We ran B2GP-PLYP-D3(BJ)//ωB97X-D3(BJ) on gaseous GaMe2(AsH3) (name: (arsine)dimethylgallium) (remark: not checked against measurements) and found that its IP_vert is 6.14 eV, its AIE is 5.20 eV, its vertical electron affinity is 0.38 eV, its EA_ad is 0.89 eV and its negative-ion vertical detachment energy is 1.21 eV.
We ran PBEsol + Boltzmann transport with a constant mean free path on Zr2Ni7 in C2/m (r2SCAN structure, axes a < c < b) (remark: the same calculation in r2SCAN missed its lab check) and found that its apparent carrier density 1/(e·abs(⟨R$_H$⟩)) at 295 K is 5.62 ×10²² cm⁻³ and its Hall mobility at 295 K divided by the mean free path in nm is 0.846 cm² V⁻¹ s⁻¹.